DFT results

DFT-PBEsol gives Hg2Cd2SSe3(11-20) (space group P3m1) (t_film = 6.4 Å) a calculated bandgap energy of 1.4 eV.